First-principles data

When an O atom (bonded to 2 In and 1 Ga; 3.13 Å from the defect) at interstitial H (charge -1; as H on metal; nearest metals Zn at 1.6 Å, Ga at 1.9 Å, Zn at 2.7 Å, Zn at 3.0 Å and Zn at 3.6 Å) in amorphous InGaZnO4 is calculated with r²SCAN (remark: such values missed their lab check; a learned potential made the glass; usually not the lowest form at this charge; the sign means little, as η is near 1), the quadrupole coupling C_Q of ¹⁷O is 3.97 MHz and the field-gradient asymmetry η is 0.98.